First-principles data

Ruddlesden–Popper Ba3O7Zr2, interstitial lithium (Li_i) by r2SCAN => ΔV_rel(Li_i) 7.6 Å³, change in the cell's net magnetic moment due to a single lithium interstitial 0.00 μ_B
C4OsSc3 [Immm] by r2SCAN => shear modulus of elasticity 128 GPa, Young modulus 318 GPa
V2SiO5 [Fddd] by r2SCAN => volume per atom 11.2 A^3/atom
BaMg4Ge2 [P42/mnm] by r2SCAN => volume per atom 24.2 A^3/atom
As4Cd2SiSn [I-4], iron at the silicon position (Fe_Si) by the study of a defect (r2SCAN+rVV10, against HSE06's band edges) => energy of formation of the defect with the Fermi energy at the gap centre, in the growth limit that favours it 1.30 eV
AsBaPbPd2 [P4/nmm], (110) surface plane by r2SCAN => surface energy 0.65 J/m2
Hg2Sb3 [P-31m] by r2SCAN+rVV10 => mass per unit volume 7.55 g/cm^3, energy relative to competing phases 99 meV per atom, cohesive energy 1.88 eV/atom, density of states at the Fermi level 0.05 per eV per atom
CuOTi3 [Cmcm] by PBEsol => mass per unit volume 5.83 g/cm^3, energy relative to competing phases 15 meV per atom, density of states at the Fermi level 0.77 per eV per atom
Ba2Cu2HfSe5 [C2/m] by HSE06 => p-type Fermi surface complexity factor calculated with the HSE06 hybrid functional 0.9, HSE06 hole effective mass along the lightest direction 0.41 mₑ, mh* in the heaviest direction (HSE06) 1.14 mₑ, smallest HSE06 direct gap between the top two valence bands near the band edge 0.12 eV, assured Nv*K* for holes (HSE06) 0.9, assured valence-band density of states effective mass at the HSE06 level 0.55 mₑ
MgTi8Sn7F48 [Fm-3m] by PBE0 => volume per atom 18.8 A^3/atom
CoO6Sr2Te [P21/c] by r2SCAN => formation enthalpy -2.13 eV/atom
TlY3 [P63/mmc] by r2SCAN => calculated bandgap energy 0.00 eV